{"formula": "LaCsP2S6", "sg": "P21/c", "xc": "r²SCAN", "density [g/cm³]": 3.23, "energy above competing phases [meV/atom]": -22, "cohesive energy [eV/atom]": 4.12}
{"formula": "SnIn5Sb3Te", "sg": "P1", "xc": "HSE", "calculated least direct gap [eV]": 0.30, "calculated band gap with spin-orbit coupling [eV]": 0.07}
{"formula": "ruthenium tetraboride", "sg": "Pmmn", "xc": "r2SCAN+rVV10", "density [g/cm³]": 5.96, "energy above competing phases [meV/atom]": 96, "cohesive energy [eV/atom]": 6.47, "states at Fermi level [per eV per atom]": 0.05}
{"formula": "HfCaAs2", "sg": "R-3m", "xc": "r²SCAN", "formation energy [eV per atom]": -1.36}
{"formula": "CuLaSbO", "sg": "P4/nmm", "xc": "r²SCAN", "volume [Å³ per atom]": 20.6}
{"formula": "hcp thulium", "case": "without spin polarization", "xc": "r2SCAN+rVV10", "density [g/cm³]": 9.43, "states at Fermi level [per eV per atom]": 1.572, "measured": "Tm (hcp, P63/mmc): density = 9.32 g/cm³ (298 K)"}
{"formula": "Au2Sc", "sg": "I4/mmm", "case": "(2 1 1) surface", "xc": "r²SCAN", "surface energy [J/m²]": 1.49}
{"formula": "VBe8Si7As12P4", "sg": "P1", "xc": "r²SCAN", "remark": "the magnetic order is undecided", "net magnetic moment [μB per atom]": 0.03}
{"formula": "In3CrO6", "sg": "R-3", "xc": "r2SCAN+U+rVV10", "density [g/cm³]": 6.74, "energy above competing phases [meV/atom]": 13}
{"formula": "BaSiN2", "sg": "Cmce", "xc": "r²SCAN", "remark": "without LO-TO splitting", "highest zone-center phonon frequency [cm⁻¹]": 1077}
{"formula": "CrSb2S4Br", "sg": "C2/m", "xc": "HSE", "calculated band gap [eV]": 1.77}
{"formula": "Zn4Ir2Pr", "sg": "P42/mnm", "case": "(1 1 1) surface", "xc": "r²SCAN", "surface energy [J/m²]": 1.33}
{"formula": "SnCoSc", "sg": "Pnma", "case": "(1 0 1) surface", "xc": "RPBE", "adsorption energy of N by RPBE [eV]": -0.80}
{"formula": "Sn3InSc2", "sg": "I41/amd", "xc": "r²SCAN", "volume [Å³ per atom]": 23.2}
{"formula": "ZrHf4C4", "sg": "P-1", "case": "(1 -2 0) surface", "xc": "r²SCAN", "work function [eV]": 3.47}
{"formula": "Ti15ZnN16", "sg": "Im-3m", "xc": "r²SCAN", "net magnetic moment [μB per atom]": 0.00}
{"formula": "Zn4Co", "sg": "I4/m", "xc": "r2SCAN+rVV10", "net magnetic moment [μB per atom]": 0.20}
{"formula": "Ga2Sr3O6", "sg": "C2/m", "xc": "DD-r2SCANH with spin-orbit coupling", "excess of the least direct gap over the band gap by DD-r2SCANH [eV]": 0.09}
{"formula": "NbTiC2", "sg": "R-3m", "case": "(10-14) surface", "xc": "BEEF-vdW, on RPBE's structures", "adsorption energy of H by BEEF-vdW [eV]": 0.09, "adsorption energy of OH by BEEF-vdW [eV]": -0.15, "adsorption energy of H less that of OH by BEEF-vdW [eV]": 0.24}
{"formula": "GaNi3Tm4", "sg": "Pmm2", "xc": "r²SCAN", "formation energy [eV per atom]": -0.52}
{"formula": "Nd3Li3Te2O12", "sg": "Ia-3d", "xc": "r²SCAN", "volume [Å³ per atom]": 12.5}
{"formula": "Nb3Ho2Si4", "sg": "Pnma", "case": "(1 2 0) surface", "xc": "r²SCAN", "work function [eV]": 3.85}
{"formula": "SnGe3Te4", "sg": "R3m", "case": "interstitial H", "xc": "r2SCAN+rVV10, against HSE06's band edges", "formation energy of interstitial H⁺ at the valence-band top [eV]": 1.74}
{"formula": "BiPtTe", "sg": "P213", "case": "(100) surface", "xc": "RPBE", "surface energy [J/m²]": 0.25}